First-principles data

compound	system	method	remark	log₁₀(k/s⁻¹) at 200 °C	log₁₀(k/s⁻¹) at 300 °C	log₁₀(k/s⁻¹) at 400 °C
outward migration of fluorine at Rh(110)	from the preferred subsurface site in the top 2.15 Å to the preferred adsorption site, at 1.6 F atoms per nm²	rev-vdW-DF2 + harmonic transition-state theory	not checked against measurements; a host atom moved far off its site; the saddle leads to a state with a displaced host atom	7.8	8.7	9.3